{"formula": "near-interfacial O_i defect in the SiO2-on-Si(001) structure (model #3)", "case": "0.1 Å into the Si from interface 1, bonded to 2 Si at charge 0, bonded to 2 Si at charge -2", "xc": "r2SCAN", "remark": "one site in one model; one charge is only metastable; its rebonding leaves an atom further out short of a bond; the same calculation in HSE06 missed its lab check", "0/-1 CTL with respect to the VBM of Si [eV]": 3.44, "0/-2 CTL with respect to the VBM of Si [eV]": 2.13, "-1/-2 CTL with respect to the VBM of Si [eV]": 0.82}
{"formula": "a Si dangling bond (backed by two Si and one O) with added S near the interface of HfO2 on Si(001)", "case": "0.5 Å into the Si from interface 1, the upper (001) face of Si against HfO2", "xc": "TASK", "remark": "one site in one model; a metastable level in HSE06; a lower structure may be missing; the passivant also bonds to other atoms; the defect moves or rebonds away from this site; the same calculation in HSE06 missed its lab check", "+1/0 CTL with respect to the VBM of Si [eV]": 0.17}
{"formula": "an O vacancy near the interface of HfO2/SiO2 on Si(001)", "case": "4.6 Å into the amorphous HfO2 from interface 3, the second interface of SiO2 with HfO2, at a site bonded to 3 Hf", "xc": "TASK", "remark": "one site in one model; includes a wider rearrangement of the stack; not converged with the cell's size; a lower structure may be missing; the same calculation in HSE06 missed its lab check", "+2/0 CTL with respect to the VBM of Si [eV]": 0.47}
{"formula": "Si vacancy with 3 added H atoms near the Si2N2O/Si(001) interface", "case": "3.5 Å into the Si from interface 1", "xc": "TASK", "remark": "one site in one model; one charge is only metastable; includes a wider rearrangement of the stack; an unsure charge correction; the same calculation in HSE06 missed its lab check", "0/-1 CTL with respect to the VBM of Si [eV]": 1.22}